Simulation summary

We ran r²SCAN+rVV10 on HfCl4 adsorbed on a full inhibitor layer of acetylacetone (enol) (bound by Hacac → C5H7O2* + ½ H2; 3.4 per nm²), less one molecule per cell, on bare (100) face of TiN (1.78 nm² cell) (remark: not checked against measurements; it binds more strongly between the inhibitors) and found that its energy change on adsorption of the intact molecule (negative if bound) is -0.37 eV.

We ran r²SCAN+rVV10 on RuO4 adsorbed on a full inhibitor layer of trichloro(propyl)silane (bound by Si(nPr)Cl3 + H* → SiC3H7Cl2* + HCl; 2.6 per nm²), less one molecule per cell, on amorphous Si3N4 with 4.3 NH2 and 4.3 NH per nm² (1.16 nm² cell) (remark: not checked against measurements; one patch of a glass that a learned potential made; the slab has a lower form) and found that its energy change on adsorption of the intact molecule (negative if bound) is -0.62 eV.